First-principles data

At the ωB97M-V//ωB97X-D3(BJ) level, gaseous ZrCp2 (name: bis(cyclopentadienyl)zirconium) shows a Zr 4d share of the extra electron's orbital in the relaxed anion of 57 %, a Zr 5s share of the extra electron's orbital in the relaxed anion of 18 %, a C 2p share of the extra electron's orbital in the relaxed anion of 14 %, a share of the extra electron's orbital in the relaxed anion that lies outside the free atoms' occupied shells of 12 % and a root-mean-square radius of the extra electron's orbital in the relaxed anion of 2.3 Å.

At the ωB97M-V//ωB97X-D3(BJ) level, gaseous Zr(SMe)4 (name: tetrakis(methanethiolato)zirconium) shows a Zr 4d share of the extra electron's orbital in the relaxed anion of 80 %, a S 3p share of the extra electron's orbital in the relaxed anion of 4 %, a share of the extra electron's orbital in the relaxed anion that lies outside the free atoms' occupied shells of 6 % and a root-mean-square radius of the extra electron's orbital in the relaxed anion of 1.9 Å.

At the ωB97M-V//ωB97X-D3(BJ) level, gaseous ZrMe3 (name: trimethylzirconium) shows a Zr 4d share of the extra electron's orbital in the relaxed anion of 57 %, a Zr 5s share of the extra electron's orbital in the relaxed anion of 32 %, a share of the extra electron's orbital in the relaxed anion that lies outside the free atoms' occupied shells of 7 % and a root-mean-square radius of the extra electron's orbital in the relaxed anion of 2.4 Å.

According to ωB97M-V//ωB97X-D3(BJ), gaseous ZrCp(OH) (name: (cyclopentadienyl)(hydroxo)zirconium) (remark: a ground state's spin is unsure) has a Zr 4d share of the extra electron's orbital in the relaxed anion of 80 %, a C 2p share of the extra electron's orbital in the relaxed anion of 12 %, a share of the extra electron's orbital in the relaxed anion that lies outside the free atoms' occupied shells of 5 % and a root-mean-square radius of the extra electron's orbital in the relaxed anion of 1.9 Å.

At the ωB97M-V//ωB97X-D3(BJ) level, gaseous Zr(NH2)3(NMe2) (name: triamido(dimethylamido)zirconium) (remark: more diffuse functions might bind the anion more; the ion is at best metastable) shows a Zr 4d share of the extra electron's orbital in the relaxed anion of 55 %, a Zr 5s share of the extra electron's orbital in the relaxed anion of 22 %, a H 1s share of the extra electron's orbital in the relaxed anion of 5 %, a share of the extra electron's orbital in the relaxed anion that lies outside the free atoms' occupied shells of 14 % and a root-mean-square radius of the extra electron's orbital in the relaxed anion of 2.7 Å.

According to ωB97M-V//ωB97X-D3(BJ), gaseous ZrCpF (name: (cyclopentadienyl)fluorozirconium) (remark: a ground state's spin is unsure) has a Zr 4d share of the extra electron's orbital in the relaxed anion of 81 %, a C 2p share of the extra electron's orbital in the relaxed anion of 11 %, a Zr 5s share of the extra electron's orbital in the relaxed anion of 4 % and a root-mean-square radius of the extra electron's orbital in the relaxed anion of 1.8 Å.

According to ωB97M-V//ωB97X-D3(BJ), gaseous ZrCl4(PMe3) (name: tetrachloro(trimethylphosphine)zirconium) has a Zr 4d share of the extra electron's orbital in the relaxed anion of 72 %, a Cl 3p share of the extra electron's orbital in the relaxed anion of 16 %, a share of the extra electron's orbital in the relaxed anion that lies outside the free atoms' occupied shells of 10 % and a root-mean-square radius of the extra electron's orbital in the relaxed anion of 1.7 Å.

At the ωB97M-V//ωB97X-D3(BJ) level, gaseous ZrCl2I (name: dichloroiodozirconium) (remark: a ground state's spin is unsure) shows a Zr 4d share of the extra electron's orbital in the relaxed anion of 82 %, a I 5p share of the extra electron's orbital in the relaxed anion of 9 %, a share of the extra electron's orbital in the relaxed anion that lies outside the free atoms' occupied shells of 6 % and a root-mean-square radius of the extra electron's orbital in the relaxed anion of 1.6 Å.

According to ωB97M-V//ωB97X-D3(BJ), gaseous Zr(NH2)3 (name: triamidozirconium) has a Zr 4d share of the extra electron's orbital in the relaxed anion of 43 %, a Zr 5s share of the extra electron's orbital in the relaxed anion of 42 %, a share of the extra electron's orbital in the relaxed anion that lies outside the free atoms' occupied shells of 10 % and a root-mean-square radius of the extra electron's orbital in the relaxed anion of 2.6 Å.

At the ωB97M-V//ωB97X-D3(BJ) level, gaseous ZrCl(NH2)3 (name: triamidochlorozirconium) (remark: the ion is at best metastable) shows a Zr 4d share of the extra electron's orbital in the relaxed anion of 60 %, a Zr 5s share of the extra electron's orbital in the relaxed anion of 26 %, a N 2p share of the extra electron's orbital in the relaxed anion of 5 %, a share of the extra electron's orbital in the relaxed anion that lies outside the free atoms' occupied shells of 6 % and a root-mean-square radius of the extra electron's orbital in the relaxed anion of 1.9 Å.

At the ωB97M-V//ωB97X-D3(BJ) level, gaseous ZrCpH3 (name: (cyclopentadienyl)trihydridozirconium) shows a Zr 4d share of the extra electron's orbital in the relaxed anion of 81 %, a C 2p share of the extra electron's orbital in the relaxed anion of 15 % and a root-mean-square radius of the extra electron's orbital in the relaxed anion of 1.8 Å.

According to ωB97M-V//ωB97X-D3(BJ), gaseous ZrH2Cl (name: chlorodihydridozirconium) (remark: a ground state's spin is unsure) has a Zr 4d share of the extra electron's orbital in the relaxed anion of 98 % and a root-mean-square radius of the extra electron's orbital in the relaxed anion of 1.5 Å.

At the ωB97M-V//ωB97X-D3(BJ) level, gaseous Zr(SH)4 (name: tetrakis(sulfanyl)zirconium) shows a Zr 4d share of the extra electron's orbital in the relaxed anion of 81 %, a H 1s share of the extra electron's orbital in the relaxed anion of 8 %, a share of the extra electron's orbital in the relaxed anion that lies outside the free atoms' occupied shells of 7 % and a root-mean-square radius of the extra electron's orbital in the relaxed anion of 1.7 Å.